Calculated properties

Ti3TaNb2W3Al3 [Imm2]; N12; lowest optical phonon at the zone centre (negative if imaginary): 98.88 cm⁻¹
Ti2WAl3 [Cmmm]; HSE06 hybrid DFT; computed band gap: 0.00 eV
In2Zn2PtPdTi2 [P-4m2]; AM05; volume: 16.1 Å³/atom
CuZr2As3 (copper zirconium arsenide) [P-4m2]; PET-OMat-S (machine-learned potential) (remark: without LO-TO splitting); top optical phonon: 227 cm-1
BaScPdCd intermetallic [R3m]; MACE-MPA-0 (machine-learned potential); shear modulus (Hill average): 10.89 GPa; Young's modulus (Hill average): 28.83 GPa; elastic constant C11: 42.02 GPa; elastic constant C12: 25.50 GPa; elastic constant C13: 19.16 GPa; elastic constant C33: 36.09 GPa
PtNiSi2 (platinum nickel silicide) [Pmn21]; HSE06 hybrid DFT; computed band gap: 0.00 eV
Pd2CuZn intermetallic [C2/m]; HSE06 hybrid DFT; energy of formation: -0.38 eV/atom
15R-zinc sulfide [R3m], under biaxial strain of +3% in the (0001) plane; GGA-PBEsol; lowest optical phonon at the zone centre (negative if imaginary): 48.92 cm⁻¹
NiPd2In3 intermetallic [P-3m1]; DFT-LDA; energy of formation: -0.39 eV/atom
TaRu3Al2 [P4/mmm]; GGA-PBEsol; elastic constant C33: 409.6 GPa; elastic constant C44: 108.4 GPa; Poisson's ratio (Hill average): 0.278; longitudinal speed of sound in a polycrystal: 6.154 km/s; transverse speed of sound in a polycrystal: 3.415 km/s; elastic Debye temperature: 469.5 K
Sc2PSe [P4/mmm]; GGA-PBEsol; energy of formation: -1.67 eV/atom
Al3In4As2Sb5 [R3m]; HISS; computed band gap: 0.47 eV